First-principles data

## Cd2HfTiO6 (space group R3)
HSE06+BSE results
reflectance at 589 nm: 15.53 %
index of refraction n for 589 nm light: 2.301

## CrPt2Al (space group P4/mmm), neutral Al monovacancy (VAl), 32-atom supercell, referenced to the pure elements
r²SCAN results
formation enthalpy: 2.71 eV

## Ge2Si5C (space group Amm2), O substituting for C, 1 in 4
HSE06 results
DOS within ~0.4 eV of E_F: 0.121 states/eV per atom

## Y4Pd3Cu (space group Pmm2), La substituting for Y (next to 7 Pd), 1 in 16
r2SCAN+SOC results
remark: doubtful: it includes the strain energy of another functional's geometry
substitutional energy: 0.25 eV